DFT results

Sr<sub>5</sub>N<sub>2</sub>S<sub>2</sub> (C2/m, monoclinic)
functional: r2SCAN
hole effective mass (harmonic mean over directions): 2.308 m_e
modulus of rigidity (Hill average): 26.36 GPa
Young's modulus (Voigt–Reuss–Hill average): 67.73 GPa
Poisson's ratio (Hill): 0.285
longitudinal sound velocity v<sub>l</sub> (polycrystalline): 4.760 km/s
S-wave velocity of the polycrystalline material: 2.611 km/s

CoC<sub>4</sub>N<sub>6</sub> (P4<sub>2</sub>/mnm, tetragonal)
functional: LDA+U
magnetization M: 0.3 μB/atom

TaMn4Al3 (P4/mmm), (110) surface, 4.2 Å film
functional: PBEsol
surface formation energy: 2.1 J/m²

Cd<sub>2</sub>OS (Pnma, orthorhombic)
functional: LDA
theoretical energy separation between the highest filled and lowest empty states: 0.000 eV